* Cd2SPo(1 1 0) surface [#122], d_slab = 6.7 Å: HSE06 calculated band gap 2.0 eV
* MnSi2, film with its surfaces parallel to the (001) planes, roughly 15 Å in thickness, outermost Si sites occupied by Sn: HSEsol calculated band gap 0.0 eV
* SrMg2Au [Cmcm]: r²SCAN calculated band gap 0.0 eV
* La3P2 [R-3m], (11-20) surface, 4.1 Å film: GGA-PBEsol calculated band gap 0.0 eV
* VHfN2 [#123]: LDA calculated band gap 0.0 eV
* Ru4MoTi5(1 0 1) surface [#123], d_slab = 12.0 Å: HSE06 calculated band gap 0.0 eV
* In3Sc3Sb2Te4 [#2]: r²SCAN calculated band gap 0.0 eV
* W2K2O7(0 1 0) surface [#14], d_slab = 20.6 Å: HSE12s calculated band gap 3.8 eV